Computed values

[hybrid DFT (HSE06)] Rb2S5 in P212121: calculated band gap = 2.77 eV
[DFT (r2SCAN)] Mn5Ga2Si in I4/mmm, (100) surface: E_surf = 1.55 J m⁻²
[r2SCAN+rVV10] O4Ru in P-43n: net magnetization = 0.00 μB/atom
[DFT (r2SCAN)] GdMgSn (001) surface in I4/mmm: E_vac − EF = 3.09 eV